Calculated properties

Formula, System, Method, Remark, Result
O vacancy with added F near the Al2O3/GaN(0001) interface, "1.1 Å into the amorphous Al2O3 from interface 1, the Ga face, (0001), of GaN against Al2O3", HISS, one site in one model; not checked against measurements, "binding energy E_b referenced to an isolated F atom, positive for a bound state, with the defect charge unchanged at 0 5.58 eV"
N vacancy with added F near the interface of SiO2 on the polar faces of GaN, "5.9 Å into the GaN from interface 2, the N face, (000-1), of GaN against SiO2", r2SCAN, one site in one model; not checked against measurements, "binding energy E_b referenced to an isolated F atom, positive for a bound state, with the defect charge unchanged at +2 6.45 eV; binding energy E_b referenced to an isolated F atom, positive for a bound state, with the defect charge unchanged at +1 4.02 eV; binding energy E_b referenced to an isolated F atom, positive for a bound state, with the defect charge unchanged at 0 4.51 eV; energy gain upon attaching an isolated fluorine atom with the electron chemical potential at the VBM of GaN 6.34 eV; energy cost of removing the bound F as a free atom with E_F at mid-gap of GaN 5.16 eV; F binding energy relative to the gas-phase atom (positive when bound, electron chemical potential at the GaN CBM) 4.50 eV"
an O vacancy with added F near the interface of HfO2 on Si(001), "1.1 Å into the amorphous HfO2 from interface 1, the upper (001) face of Si against HfO2", HISS, one site in one model; includes a wider rearrangement of the stack; not checked against measurements, "binding energy E_b referenced to an isolated F atom, positive for a bound state, with the defect charge unchanged at 0 4.36 eV; F binding energy with respect to the isolated atom, Fermi energy at the conduction-band edge of Si (positive if binding is favourable) 5.23 eV"
N_O with added F near the a-SiO2/a-InGaZnO4 interface, 1.3 Å into the amorphous InGaZnO4 from interface 1, HSE06, one site in one model; includes a wider rearrangement of the stack; a lower state of another sort isn't counted; an unsure charge correction; its depth differs with its charge; not checked against measurements, "binding energy E_b referenced to an isolated F atom, positive for a bound state, with the defect charge unchanged at +5 2.80 eV; energy required to remove the F atom to a free atom, with the Fermi level at midgap of amorphous InGaZnO4 4.11 eV"